Task: estimate the RPBE//PBE0-D3(BJ) result for the gas-phase reaction Si(CH3)3(OH) → Si(CH2)(CH3)2 + H2O (remark: not checked against measurements).
Answer: ΔH_rxn at 298 K 272.0 kJ mol⁻¹

Q: What does ωB97X-D3(BJ) give for gaseous SiHCl3⁺ (doublet, cation of: trichlorosilane (TCS))?
A: The net Hirshfeld charge on the Si atom is 0.48 e, the net Hirshfeld charge on the H atom is 0.01 e, the least positive Hirshfeld charge at a single Cl center is 0.06 e, the Hirshfeld charge of the most positive chlorine atom is 0.22 e, the Hirshfeld spin population on the Si atom is 0.01 and the Hirshfeld spin population on the H atom is 0.00.